DFT results

Crystal & Case & Functional & Remark & Intrinsic switching field from the maximum slope of the energy path, forward [MV/cm] & Intrinsic coercive field for backward switching, from the steepest slope of the energy path [MV/cm] \\
\hline
w-Ga0.75Sc0.25N:Lu with Lu at 12.5% of cation sites & 0 GPa, one Ga30Sc12Lu6N48 quasirandom supercell, spatially uniform +P to −P switching through P6_3/mmc & LDA & the same calculation in r2SCAN+rVV10 missed its lab check; real films switch at far lower fields & 16.0 & 15.8 \\